Q: What does DFT-r2SCAN give for YCo3H2 (space group R-3m)?
A: The resistivity–mean free path product along the worst axis is 131 ×10⁻¹⁶ Ω m² and the transport spin polarization is 42 %.

Task: estimate the DFT-r2SCAN result for Ca$_{2}$Pd$_{3}$ZnGe$_{4}$ (space group P$\bar{4}$m2, No. 115).
Answer: resistivity–mean free path product along the worst axis 23.3 ×10⁻¹⁶ Ω m²

Q: What does DFT-r2SCAN give for Ir$_{2}$In$_{2}$Ga (space group Ibam, No. 72)?
A: The resistivity–mean free path product along the worst axis is 33.4 ×10⁻¹⁶ Ω m².

Q: What does DFT-r2SCAN give for AgAu$_{7}$Ga$_{2}$ (space group I4/mmm, No. 139)?
A: The resistivity–mean free path product along the worst axis is 11.1 ×10⁻¹⁶ Ω m².

Task: estimate the DFT-r2SCAN result for TaVIr$_{2}$ (space group P4/mmm, No. 123).
Answer: resistivity–mean free path product along the worst axis 23.8 ×10⁻¹⁶ Ω m²

Task: estimate the r2SCAN+rVV10 result for Ba$_{2}$Ag$_{3}$AuBi$_{4}$ (space group P$\bar{4}$m2, No. 115).
Answer: resistivity–mean free path product along the worst axis 93.3 ×10⁻¹⁶ Ω m²

Task: estimate the DFT-r2SCAN result for La2Ni3PtP4 (space group P-4m2).
Answer: resistivity–mean free path product along the worst axis 35.7 ×10⁻¹⁶ Ω m²

Task: estimate the DFT-r2SCAN result for Sr$_{2}$Ag$_{3}$Sn (space group Pmc2$_{1}$, No. 26).
Answer: resistivity–mean free path product along the worst axis 38.8 ×10⁻¹⁶ Ω m²

Q: What does DFT-r2SCAN give for TiCuZn$_{2}$ (space group P4/mmm, No. 123)?
A: The resistivity–mean free path product along the worst axis is 18.4 ×10⁻¹⁶ Ω m².

Task: estimate the DFT-r2SCAN result for ErRhSn (space group P$\bar{6}$2m, No. 189).
Answer: resistivity–mean free path product along the worst axis 27.0 ×10⁻¹⁶ Ω m²

Task: estimate the DFT-r2SCAN result for Sc$_{5}$Ga$_{2}$Bi$_{2}$ (space group Cmce, No. 64).
Answer: resistivity–mean free path product along the worst axis 196 ×10⁻¹⁶ Ω m² and transport spin polarization 55 %

Task: estimate the DFT-r2SCAN result for HfIrAl (space group P$\bar{6}$2m, No. 189).
Answer: resistivity–mean free path product along the worst axis 32.1 ×10⁻¹⁶ Ω m²

Task: estimate the DFT-r2SCAN result for Ta$_{5}$NbW$_{4}$ (space group P4/mmm, No. 123).
Answer: resistivity–mean free path product along the worst axis 13.0 ×10⁻¹⁶ Ω m²

Q: What does DFT-r2SCAN give for Sc3MnGa3 (space group C2/m)?
A: The resistivity–mean free path product along the worst axis is 62.6 ×10⁻¹⁶ Ω m² and the transport spin polarization is 40 %.

Q: What does DFT-r2SCAN give for TiFeRhPt (space group I$\bar{4}$m2, No. 119)?
A: The resistivity–mean free path product along the worst axis is 11.3 ×10⁻¹⁶ Ω m² and the transport spin polarization is -12 %.

Q: What does DFT-r2SCAN give for La$_{4}$Pt$_{3}$Ga$_{16}$ (space group P4/mmm, No. 123)?
A: The resistivity–mean free path product along the worst axis is 57.7 ×10⁻¹⁶ Ω m².

Q: What does DFT-r2SCAN give for Nb$_{2}$VRh$_{9}$ (space group P4/mmm, No. 123)?
A: The resistivity–mean free path product along the worst axis is 12.5 ×10⁻¹⁶ Ω m².

Task: estimate the DFT-r2SCAN result for Sc$_{4}$AgAu$_{3}$ (space group R$\bar{3}$m, No. 166).
Answer: resistivity–mean free path product along the worst axis 12.7 ×10⁻¹⁶ Ω m²

Q: What does DFT-r2SCAN give for Ba$_{2}$Pd$_{6}$InAl (space group C2/m, No. 12)?
A: The resistivity–mean free path product along the worst axis is 32.8 ×10⁻¹⁶ Ω m².

Task: estimate the DFT-r2SCAN result for Sc$_{4}$PtCu$_{3}$ (space group P4/mmm, No. 123).
Answer: resistivity–mean free path product along the worst axis 11.0 ×10⁻¹⁶ Ω m²

Task: estimate the DFT-r2SCAN result for Sc2TiCo2 (space group Immm).
Answer: resistivity–mean free path product along the worst axis 53.5 ×10⁻¹⁶ Ω m²

Q: What does DFT-r2SCAN give for LaZn$_{11}$ (space group I4$_{1}$/amd, No. 141)?
A: The resistivity–mean free path product along the worst axis is 25.5 ×10⁻¹⁶ Ω m².

Task: estimate the DFT-r2SCAN result for YPd$_{4}$CuSn$_{2}$ (space group R$\bar{3}$m, No. 166).
Answer: resistivity–mean free path product along the worst axis 21.2 ×10⁻¹⁶ Ω m²

Q: What does DFT-r2SCAN give for Ba$_{2}$Pd$_{5}$As$_{3}$ (space group Ibam, No. 72)?
A: The resistivity–mean free path product along the worst axis is 50.1 ×10⁻¹⁶ Ω m².